Simulation summary

## vacuum-separated HfO2 (111) slab containing 10 cation planes and constructed from the non-centrosymmetric orthorhombic structure (space group Pca2_1), c as the polar axis, unpassivated
r2SCAN+rVV10 results
remark: not checked against measurements
interlayer spacing between cation layers 1 and 2 (numbered from the positively polarized surface): 2.944 Å
interlayer spacing between cation layers 2 and 3 (numbered from the positively polarized surface): 2.957 Å
interlayer spacing between cation layers 3 and 4 (numbered from the positively polarized surface): 2.958 Å
interlayer spacing between cation layers 4 and 5 (numbered from the positively polarized surface): 2.958 Å
interlayer spacing between cation layers 5 and 6 (numbered from the positively polarized surface): 2.958 Å
interlayer spacing between cation layers 6 and 7 (numbered from the positively polarized surface): 2.959 Å

## unsupported 5-cation-layer ZrO2 (211) slab cleaved from the antipolar Pbca phase, reference cell for hkl: 10.1 × 5.3 × 5.1 Å, adsorbate loading per face: 3 HF per 91 Å²
r2SCAN+rVV10 results
remark: not checked against measurements
interlayer separation Δz between cation planes 1 and 2 (plane 1 at the surface, two-face average): 2.963 Å
interlayer separation Δz between cation planes 2 and 3 (plane 1 at the surface, two-face average): 2.956 Å

## P-3m1 hexagonal La2O3 (0001) film, free-standing, 4 cation layers, 1 O removed per face with 2 F added for each, per 53 Å² cell, 2×2 periodicity, orientation indexed to a = 3.9 Å, b = 3.9 Å, c = 6.1 Å
r2SCAN+rVV10 results
remark: not checked against measurements; it may have no barrier to the lower form; only metastable
d_1,2 (cation layers numbered from the higher-E_vac surface): 2.968 Å
d_2,3 (cation layers numbered from the higher-E_vac surface): 3.154 Å
d_3,4 (cation layers numbered from the higher-E_vac surface): 2.961 Å